Simulation summary

an O vacancy with added H near the interface of Al2O3 on cation-terminated In0.5Ga0.5As(001), 0.1 Å into the In0.5Ga0.5As from interface 1, the upper cation-terminated (001) face of In0.5Ga0.5As against Al2O3; r2SCAN (remark: one site in one model; shallow levels aren't counted; the passivant doesn't stay bonded at the defect); stable charge across the gap of In0.5Ga0.5As: 1 e